First-principles data

* a Ga vacancy near the interface of pseudomorphic Al0.25Ga0.75N on GaN(0001), 1.6 Å into the GaN from interface 2, the N face, (000-1), of GaN against Al0.25Ga0.75N, at a site bonded to 4 N: HSE (remark: one site in one model; this method missed its lab check) A_iso(14N) of the atom with the highest spin population, q = -2 38.5 MHz
* extra N atom at an interstitial site near the SiO₂/Si₃N₄ interface, 5.9 Å deep in the amorphous Si₃N₄ measured from interface #1, number of Si bonds 3 for charge +1 e and 3 for charge -1 e: HSE (remark: one site in one model; this method missed its lab check) A_iso(14N) of the atom with the highest spin population, q = 0 25.0 MHz
* substitutional Al on the Si site near the interface of Si₃N₄ on the polar faces of Al₀.₂₅Ga₀.₇₅N, 1.7 Å into a-Si₃N₄ from interface 1, where Si₃N₄ meets the metal-polar (0001) face of Al₀.₂₅Ga₀.₇₅N, site with 4 bonds to N: HSE (remark: one site in one model; this method missed its lab check) A_iso(14N) of the atom with the highest spin population, q = 0 20.4 MHz
* Ga vacancy point defect near the junction of GaN(0001) and Al₀.₅Ga₀.₅N lattice-coherent with it in the plane, distance 1.6 Å into the Al₀.₅Ga₀.₅N from interface 1, Ga-face GaN(0001) against Al₀.₅Ga₀.₅N, site coordinated by 4 N: HSE (remark: one site in one model; this method missed its lab check) A_iso(14N) of the atom with the highest spin population, q = -1 17.0 MHz